{"compound": "tetragonal Zn2PdAg", "space_group": "No. 123", "method": "r2SCAN", "formation energy [eV per atom]": -0.30}
{"compound": "orthorhombic Sn3Si2C3", "space_group": "No. 42", "method": "r2SCAN", "formation energy [eV per atom]": 0.62}